## fcc Pt(001) slab, 6.0 Å thick film
LDA results
mean density of states in a window of roughly ±0.2 eV centred on E_F: 1.933 states/eV per atom

## wurtzite InP(10-10) slab, 7.2 Å thick film
HSE06@PBE results
IP: 5.6 eV
experimental value: InP (F-43m): ionisation energy = 5.75 eV

## delta-TiN(110) slab, 7.4 Å thick film
PBEsol results
WF: 3.1 eV
experimental value: TiN (Fm-3m): work function = 3.74 eV

## trigonal ZnSiSb2(11-20) slab in P3m1, 6.5 Å thick film
LDA results
WF: 4.9 eV

## tetragonal Fe3Co2Ni intermetallic in P4/mmm, (110) face, 4.0 Å thick film
PBEsol results
surface energy σ: 2.4 J m-2

## tetragonal In4GaBi5 intermetallic in I-4m2, (100) face, 4.8 Å thick film
PET-OMat-S (machine-learned potential) results
surface energy σ: 0.2 J m-2

## MgSn3Zn2O6 in Pm, neutral O vacancy (next to 3 Sn and 1 Zn), 24-atom cell
PBE+D3(BJ) results
total spin magnetic moment of the cell: 0.098 μ_B
largest local spin magnetic moment μ_spin: 0.015 μ_B

## tetragonal lithium gallium sulfide LiGaS2(110) slab in I-42d, 4.0 Å thick film
HSE06@PBE results
CBM depth below vacuum: 3.0 eV

## L10 NiZn in P4/mmm, (110) surface, 9.6 Å film
PBE results
WF: 4.4 eV

## tetragonal ZnCd2SSe2 in I-4m2
PBE0 results
theoretical widest band gap in the vicinity of the Fermi level: 2.468 eV
theoretical energy gap between occupied and unoccupied states: 2.468 eV

## orthorhombic GeSc2SeTe3(010) slab in Imm2, 8.8 Å thick film
HSE03 results
theoretical E_g: 1.0 eV

## rhombohedral MnGeCl6 in R3
rev-vdW-DF2 results
ΔE_f: -1.0 eV/atom